First-principles data

At the a mean-field microkinetic model on optB88-vdW//rev-vdW-DF2 (worse than guessing on published processes) level, thermal ALD of Ru on Ru(10-15) from Ru(PhEt)(chd), then H2 (doses: 10 Pa for 2 s then 100 Pa for 10 s, with 5 s purges, PhEt: ethylbenzene, chd: 1,3-cyclohexadiene) (remark: this model missed its lab check; every site acts as a step edge in the model; the precursor already loosens a ligand as it lands; the model has no sink for the precursor's carbon, so any that stays limits growth; no growth of Ru; that may be false, as this functional puts deposition too far uphill) shows a net Ru growth per cycle (100 °C) of 0.14 atoms/nm².
According to a mean-field microkinetic model on rev-vdW-DF2 (worse than guessing on published processes), thermal ALD of RuSi on Ru/Si-terminated CsCl-type RuSi(110) from Ru(Me-amd)2(CO)2, then SiH3N(CH3)2 (doses: 10 Pa for 2 s then 100 Pa for 10 s, with 5 s purges, Me-amd: N,N'-dimethylacetamidinate) (remark: this model missed its lab check; growth from the precursor alone may be false; the model has no sink for the precursor's carbon, so any that stays limits growth; no growth of RuSi, with solid Si3N4 favoured; that may be false, as this functional puts deposition too far uphill) has a net Ru growth per cycle (100 °C) of 0.00 atoms/nm² and a net Si growth per cycle (100 °C) of 0.00 atoms/nm².